DFT results

[r2SCAN+rVV10] KMgInSb2 (Pnma): ΔH_f = -0.5 eV/atom
[HSE06] CsLuCdTe3 (Cmcm): ΔH_f = -1.2 eV/atom
[HSEsol] Lu2SeS2 (Immm): ΔH_f = -2.2 eV/atom
[r2SCAN] PtSnTe (Pca21): ΔH_f = -0.6 eV/atom
[r2SCAN+D4] BiBr (bismuth monobromide) (C2/m): ΔH_f = -0.5 eV/atom
[r2SCAN] LiNbCo2H6 (Fm-3m), no spin: ΔH_f = -0.1 eV/atom
[r2SCAN] double perovskite Sr2CrOsO6 (Fm-3m): ΔH_f = -2.4 eV/atom
[r2SCAN+U] K3Co3GeO8 (P-4): ΔH_f = -1.5 eV/atom
[r2SCANh] AgCuMnTe2 (Cc): ΔH_f = -0.3 eV/atom
[r2SCAN+rVV10] TaOF3 (tantalum oxytrifluoride) (P-4): ΔH_f = -3.4 eV/atom
[r2SCAN] VMo2S4 (P-1): ΔH_f = -1.0 eV/atom
[r2SCAN] Ba13Ir2Zn4 (Immm): ΔH_f = -0.1 eV/atom
[r2SCAN] Zn3FeSe3S (Pmm2): ΔH_f = -0.7 eV/atom
[r2SCAN] NaNi2As2 (I4/mmm): ΔH_f = -0.4 eV/atom
[r2SCAN+U] MnWO3F3 (P1): ΔH_f = -2.5 eV/atom
[HSEsol] AgCuB2S4 (I-4): ΔH_f = -0.4 eV/atom